Simulation summary

compound	space group	method	formation energy [eV/atom]
Cd2ZnGa3As3S3	Pmm2	hybrid DFT (HSE06)	-0.62